First-principles data

Q: What does DFT (PBEsol) give for the (110) facet of Ta$_2$MoPd (#123) (slab thickness = 4.6 Å)?
A: The calculated band gap is 0.0 eV.

Q: What does hybrid DFT (HSE06) give for Fe$_3$Si$_4$ (#12)?
A: The calculated band gap is 0.0 eV.

Task: estimate the hybrid DFT (HSE06) result for NaLi2Ca6N3Se3 (C2/m).
Answer: calculated band gap 1.8 eV

Q: What does AM05 give for a slab model of the (11$\bar{2}$0) surface of BaLaAu$_4$ (thickness ≈ 7 Å, indices referred to the ordered cell, Cu substituted for the outermost Au)?
A: The calculated band gap is 0.0 eV.